DFT results

According to r2SCAN, Cu2BeSiSe4 (space group I-42m) has a highest phonon frequency of 522 cm-1, a highest longitudinal phonon frequency at gamma of 522 cm-1, a mean phonon frequency of 210 cm-1, a Debye temperature of the mean phonon frequency of 402 K, a widest phonon gap of 113 cm-1 and a zero point energy of 39.0 meV/atom.

According to r2SCAN, cubic barium aluminum tantalate (Ba2AlTaO6) (space group #225) has a formation energy of -3.30 eV per atom.

According to r2SCAN + SOC, orthorhombic palladium diselenide (space group #61) (remark: The undoped crystal's own electrons and holes change the coefficient by 10 μV/K or more up to 10²⁰ per cm³ at 300 K, up to 10²⁰ at 600 K and up to 10²⁰ at 900 K, and the second set's often at heavier doping and lower temperature too. Those values, of which some even have their sign reversed, hang on the overlap, and on giving electrons and holes the same relaxation time. r2SCAN can close a real gap. HSE06 gives these bands a gap of 0.57 eV) has a undoped Seebeck coefficient with scattering by density of states (300 K) of -31 μV/K, a undoped Seebeck coefficient with scattering by density of states (600 K) of -2 μV/K and a undoped Seebeck coefficient with scattering by density of states (900 K) of 27 μV/K.

According to r2SCAN, tetragonal silver copper indium sulfide (AgCuIn2S4) (space group #121) (at 300 K) has a lattice thermal conductivity of 2.7 W/(m K), an isotopically pure lattice thermal conductivity of 2.8 W/(m K), a lattice thermal conductivity in 100 nm grains of 1.7 W/(m K), a lattice thermal diffusivity of 1.6 mm²/s, an isochoric heat capacity of 1.68 MJ/(m³ K) and a heat capacity weighted anharmonic linewidth percent of frequency of 2.3.